Q: What does HSE give for monoclinic Bi2O5Ti in C2/c, #15?
A: The calculated direct gap E_g^dir is 4.11 eV, the calculated band gap in the presence of spin-orbit coupling is 3.61 eV and the calculated smallest direct gap including spin–orbit coupling (SOC) is 3.64 eV.

Q: What does HSE give for Rb3Ac2InO6 in C2/m?
A: The calculated direct gap E_g^dir is 3.66 eV, the calculated band gap in the presence of spin-orbit coupling is 3.44 eV and the calculated smallest direct gap including spin–orbit coupling (SOC) is 3.45 eV.

Task: estimate the HSE result for monoclinic Rb3S6Th2Tl in C2/m, #12.
Answer: calculated direct gap E_g^dir 2.52 eV, calculated band gap in the presence of spin-orbit coupling 2.23 eV and calculated smallest direct gap including spin–orbit coupling (SOC) 2.51 eV

Task: estimate the GW (G0W0 from r²SCAN) result for hexagonal Ag2F6Hf in P-62m, #189.
Answer: calculated direct gap E_g^dir 5.77 eV, Z(VBM) 0.80, Z_CBM 0.85, calculated band gap in the presence of spin-orbit coupling 5.54 eV and calculated smallest direct gap including spin–orbit coupling (SOC) 5.57 eV

Q: What does HSE give for tetragonal I6PoRb2 in I4/m, #87?
A: The calculated direct gap E_g^dir is 2.62 eV, the calculated band gap in the presence of spin-orbit coupling is 1.54 eV and the calculated smallest direct gap including spin–orbit coupling (SOC) is 1.66 eV.

Task: estimate the HSE result for Ba2InSe4 in P-1.
Answer: calculated direct gap E_g^dir 1.99 eV and calculated band gap in the presence of spin-orbit coupling 1.96 eV

Task: estimate the r²SCAN result for tetragonal LiCmF4 in I4_1/a, #88.
Answer: calculated direct gap E_g^dir 4.93 eV

Q: What does HSE give for triclinic C18H20MnN4O8 in P-1, #2?
A: The calculated direct gap E_g^dir is 2.11 eV.

Q: What does HSE give for monoclinic As2K3LaO8 in P2_1, #4?
A: The calculated direct gap E_g^dir is 6.01 eV and the calculated band gap in the presence of spin-orbit coupling is 6.01 eV.

Task: estimate the HSE result for orthorhombic AlBa2InTe5 in Cmc2_1, #36.
Answer: calculated direct gap E_g^dir 1.36 eV, calculated band gap in the presence of spin-orbit coupling 1.11 eV and calculated smallest direct gap including spin–orbit coupling (SOC) 1.11 eV

Task: estimate the HSE result for monoclinic F8H2PbPu in C2/m, #12.
Answer: calculated direct gap E_g^dir 3.27 eV

Task: estimate the HSE result for monoclinic C8H12N2O8Zn in P2_1/c, #14.
Answer: calculated direct gap E_g^dir 3.10 eV and calculated band gap in the presence of spin-orbit coupling 3.10 eV

Q: What does GW (G0W0 from r²SCAN) give for monoclinic Cd3SSe2 in Cc, #9?
A: The calculated direct gap E_g^dir is 1.89 eV, the Z(VBM) is 0.77, the Z_CBM is 0.80, the calculated band gap in the presence of spin-orbit coupling is 1.81 eV and the calculated smallest direct gap including spin–orbit coupling (SOC) is 1.81 eV.

Task: estimate the HSE result for trigonal Cl6CsNpSr in P-31c, #163.
Answer: calculated direct gap E_g^dir 3.84 eV

Q: What does HSE give for monoclinic Ba2Nb6O21Te2 in C2/m, #12?
A: The calculated direct gap E_g^dir is 3.73 eV, the calculated band gap in the presence of spin-orbit coupling is 3.68 eV and the calculated smallest direct gap including spin–orbit coupling (SOC) is 3.73 eV.

Q: What does HSE give for NaCaB5O9 in P21/c?
A: The calculated direct gap E_g^dir is 7.28 eV and the calculated band gap in the presence of spin-orbit coupling is 7.28 eV.

Q: What does HSE give for orthorhombic hafnium oxide in P2_12_12, #18?
A: The calculated direct gap E_g^dir is 5.84 eV, the calculated band gap in the presence of spin-orbit coupling is 5.77 eV and the calculated smallest direct gap including spin–orbit coupling (SOC) is 5.85 eV.
In the lab, HfO2 (phase not stated) shows a smallest direct gap of 5.9 eV and a band gap of 6.0 eV (gate dielectric).

Q: What does HSE give for tetragonal Ag3CuI4 in I-42m, #121?
A: The calculated direct gap E_g^dir is 2.43 eV, the calculated band gap in the presence of spin-orbit coupling is 2.18 eV and the calculated smallest direct gap including spin–orbit coupling (SOC) is 2.18 eV.

Q: What does r²SCAN give for monoclinic MnNa2Rh2Se6 in C2/m, #12?
A: The calculated direct gap E_g^dir is 0.66 eV.

Q: What does HSE give for CsYCuCl5 in C2/c?
A: The calculated direct gap E_g^dir is 3.89 eV and the calculated band gap in the presence of spin-orbit coupling is 3.83 eV.

Q: What does HSE give for BaLa2PdO5 in P4/mbm?
A: The calculated direct gap E_g^dir is 4.30 eV and the calculated band gap in the presence of spin-orbit coupling is 4.24 eV.

Task: estimate the HSE result for monoclinic Cl2Cs3F6W in C2/m, #12.
Answer: calculated direct gap E_g^dir 2.23 eV

Q: What does HSE give for orthorhombic BaCdSe4Si in Ama2, #40?
A: The calculated direct gap E_g^dir is 3.04 eV and the calculated band gap in the presence of spin-orbit coupling is 3.01 eV.

Q: What does HSE give for Ba2CdBr6 in P21/c?
A: The calculated direct gap E_g^dir is 4.65 eV and the calculated band gap in the presence of spin-orbit coupling is 4.59 eV.

Task: estimate the HSE result for tetragonal MnO8Se2Zn in I-4m2, #119.
Answer: calculated direct gap E_g^dir 3.52 eV

Q: What does HSE give for trigonal Ba6Br2HN3 in P-3m1, #164?
A: The calculated direct gap E_g^dir is 1.97 eV and the calculated band gap in the presence of spin-orbit coupling is 1.93 eV.

Task: estimate the HSE result for Al2AmSe4 in Cccm.
Answer: calculated direct gap E_g^dir 2.21 eV and calculated band gap in the presence of spin-orbit coupling 1.62 eV

Q: What does HSE give for monoclinic Br4Ga2Mg in C2/m, #12?
A: The calculated direct gap E_g^dir is 3.43 eV and the calculated band gap in the presence of spin-orbit coupling is 3.23 eV.

Q: What does HSE give for hexagonal AgAuBa2P2 in P-6m2, #187?
A: The calculated direct gap E_g^dir is 0.12 eV, the calculated band gap in the presence of spin-orbit coupling is 0.13 eV and the calculated smallest direct gap including spin–orbit coupling (SOC) is 0.13 eV.

Q: What does r²SCAN+U give for Mg2CoTa2O8 in C2/c?
A: The calculated direct gap E_g^dir is 3.54 eV and the calculated band gap in the presence of spin-orbit coupling is 3.42 eV.

Task: estimate the r²SCAN+rVV10 result for BaGa2SnS6 in C2/c.
Answer: calculated direct gap E_g^dir 0.76 eV and calculated band gap in the presence of spin-orbit coupling 0.73 eV

Q: What does HSE give for orthorhombic HfNbO4 in Cmmm, #65?
A: The calculated direct gap E_g^dir is 1.69 eV.